Calculations on a Zn atom (neighbours O at 1.95, 1.99, 2.04 and 2.07 Å; nearest metal Zn at 2.81 Å; 2.44 Å from the defect) at interstitial H (charge +1; as a hydroxyl; nearest metals Zn at 2.4 Å, Zn at 2.4 Å, Zn at 2.5 Å, Zn at 2.5 Å and In at 3.0 Å) in amorphous In-Zn oxide (In:Zn = 1:3) with HSE06 ΔSCF on r²SCAN geometries (remark: not checked against measurements; a learned potential made the glass; includes a lasting rearrangement of the glass; without the cell's charged background, about 0.2 eV higher per unit of positive charge) yield a ΔE_B(Zn 2p) with respect to the pristine-film Zn average of 0.11 eV.
Calculations on a Zn atom (with a share of the trapped electrons; neighbours O at 1.98, 2.01 and 2.16 Å; nearest metal Zn at 2.55 Å; 1.67 Å from the defect) at an O vacancy (charge 0; the missing O was bonded to 1 In, 1 Ga and 2 Zn; nearest metals Zn at 1.6 Å, Zn at 1.7 Å, In at 2.2 Å, Ga at 2.4 Å and Zn at 2.8 Å) in non-crystalline In–Ga–Zn oxide with [In]:[Ga]:[Zn] = 1:3:6 with HSE06 ΔSCF on r²SCAN geometries (remark: not checked against measurements; a learned potential made the glass) yield a ΔE_B(Zn 2p) with respect to the pristine-film Zn average of -0.08 eV.
With HSE06 ΔSCF on r²SCAN geometries, we obtain for a Zn atom (neighbours O at 1.94, 1.95 and 1.99 Å; H at 1.70 Å; nearest metal In at 3.04 Å; 1.7 Å from the defect) at an O vacancy holding one H (charge -1; as H on metal; the missing O was bonded to 2 In and 2 Zn; nearest metals Zn at 1.8 Å, Zn at 1.9 Å, In at 2.1 Å, In at 2.6 Å and Zn at 3.7 Å) in non-crystalline In–Ga–Zn oxide with [In]:[Ga]:[Zn] = 3:1:1 (remark: not checked against measurements; a learned potential made the glass; it may ionize in a larger cell; metals trap two of the electrons, and in HSE06 such forms are almost never as stable as charge +1; without the cell's charged background, about 0.2 eV higher per unit of positive charge) a ΔE_B(Zn 2p) with respect to the pristine-film Zn average of 0.12 eV.
With LAK ΔSCF on r²SCAN geometries, we obtain for a Zn atom (with a share of the trapped electrons; neighbours O at 1.94, 1.99 and 2.00 Å; nearest metal In at 2.82 Å; 3.69 Å from the defect) at interstitial H (charge -1; as a hydroxyl; nearest metals Ga at 2.5 Å, In at 2.7 Å, In at 2.8 Å, In at 3.0 Å and Ga at 3.0 Å) in non-crystalline In–Ga–Zn oxide with [In]:[Ga]:[Zn] = 2:3:1 (remark: not checked against measurements; a learned potential made the glass; it may ionize in a larger cell; metals trap two of the electrons, and in HSE06 such forms are almost never as stable as charge +1; without the cell's charged background, about 0.2 eV higher per unit of positive charge) a ΔE_B(Zn 2p) with respect to the pristine-film Zn average of -0.53 eV.
Calculations on a Zn atom (with a share of the trapped electrons; neighbours O at 1.94, 1.98 and 1.99 Å; nearest metal In at 2.72 Å; 2.77 Å from the defect) at interstitial H (charge -1; as a hydroxyl; nearest metals Zn at 2.4 Å, Zn at 2.4 Å, Zn at 2.6 Å, Zn at 2.8 Å and In at 2.9 Å) in a-In-Zn-O (cation ratio In:Zn = 1:5) with LAK ΔSCF on r²SCAN geometries (remark: not checked against measurements; a learned potential made the glass; it may ionize in a larger cell; metals trap two of the electrons, and in HSE06 such forms are almost never as stable as charge +1; without the cell's charged background, about 0.2 eV higher per unit of positive charge) yield a ΔE_B(Zn 2p) with respect to the pristine-film Zn average of -0.40 eV.
With HSE06 ΔSCF on r²SCAN geometries, we obtain for a Zn atom (neighbours O at 2.11, 2.12, 2.15 and 2.25 Å; H at 1.64 Å; nearest metal Zn at 3.14 Å; 1.64 Å from the defect) at interstitial H (charge -1; as H on metal; nearest metals Zn at 1.6 Å, Zn at 2.4 Å, In at 2.7 Å, In at 3.3 Å and In at 3.4 Å) in a-In-Zn-O (cation ratio In:Zn = 2:1) (remark: not checked against measurements; a learned potential made the glass; usually not the lowest form at this charge; without the cell's charged background, about 0.2 eV higher per unit of positive charge) a ΔE_B(Zn 2p) with respect to the pristine-film Zn average of -0.03 eV.
With HSE06 ΔSCF on r²SCAN geometries, we obtain for a Zn atom (neighbours O at 1.99, 1.99, 1.99 and 2.07 Å; H at 1.78 Å; nearest metal Zn at 2.93 Å; 1.78 Å from the defect) at an O vacancy with one H 2.9 Å away (charge -1; as H on metal; the missing O was bonded to 1 In and 3 Zn; the metals nearest to the vacant site are Zn at 1.5 Å, Zn at 1.6 Å, Zn at 1.9 Å, In at 2.7 Å and In at 2.9 Å) in amorphous In-Zn oxide (In:Zn = 1:2) (remark: not checked against measurements; a learned potential made the glass; metals trap two of the electrons, and in HSE06 such forms are almost never as stable as charge +1; without the cell's charged background, about 0.2 eV higher per unit of positive charge) a ΔE_B(Zn 2p) with respect to the pristine-film Zn average of -0.16 eV.
With LAK ΔSCF on r²SCAN geometries, we obtain for a Zn atom (neighbours O at 1.90, 1.96 and 2.00 Å; H at 1.64 Å; nearest metal Zn at 2.70 Å; 1.64 Å from the defect) at an O vacancy with one H 3.1 Å away (charge -1; as H on metal; the missing O was bonded to 1 In, 1 Ga and 2 Zn; the metals nearest to the vacant site are In at 1.7 Å, In at 2.1 Å, Zn at 2.2 Å, Ga at 2.7 Å and Zn at 3.2 Å) in non-crystalline In–Ga–Zn oxide with [In]:[Ga]:[Zn] = 1:1:2 (remark: not checked against measurements; a learned potential made the glass; metals trap two of the electrons, and in HSE06 such forms are almost never as stable as charge +1; includes a lasting rearrangement of the glass; without the cell's charged background, about 0.2 eV higher per unit of positive charge) a ΔE_B(Zn 2p) with respect to the pristine-film Zn average of -0.31 eV.